With r2SCAN, we obtain for MgIn2GeO6 (R3) an effective electron mass m_n* in the direction of lowest mass of 0.25 m0, a heaviest principal electron mass of 0.26 m0, a conduction-band density of states effective mass of 0.25 m0, an energy separation to the next conduction band at the CBM of 3.70 eV, a closest approach in energy of the next band to the lowest conduction band in the vicinity of the CBM of 3.61 eV and an effective hole mass m_h* along the direction of smallest mass of 2.95 m0.
Calculations on ZrSe2S (P21/m) with a calculation of effective masses (r2SCAN on HSE06+D3's structure, without spin-orbit coupling) yield an effective electron mass m_n* in the direction of lowest mass of 0.10 m0, a heaviest principal electron mass of 4.89 m0, a conduction-band density of states effective mass of 0.98 m0, an energy separation to the next conduction band at the CBM of 0.39 eV, a closest approach in energy of the next band to the lowest conduction band in the vicinity of the CBM of 0.15 eV and an absolute CBM offset between spin channels of 0.00 eV.
With r2SCAN, we obtain for NaAuF2 (R-3m) an effective electron mass m_n* in the direction of lowest mass of 0.53 m0, a heaviest principal electron mass of 2.06 m0, a conduction-band density of states effective mass of 1.26 m0, an energy separation to the next conduction band at the CBM of 4.12 eV, a closest approach in energy of the next band to the lowest conduction band in the vicinity of the CBM of 3.94 eV and an effective hole mass m_h* along the direction of smallest mass of 0.64 m0.
Calculations on YCuOSe (P4/nmm) with a calculation of effective masses (r2SCAN on LDA's structure, without spin-orbit coupling) yield an effective electron mass m_n* in the direction of lowest mass of 0.28 m0, a heaviest principal electron mass of 0.50 m0, a conduction-band density of states effective mass of 0.33 m0, an energy separation to the next conduction band at the CBM of 0.43 eV, a closest approach in energy of the next band to the lowest conduction band in the vicinity of the CBM of 0.35 eV and a mean hole effective mass m_h* of 0.79 m0.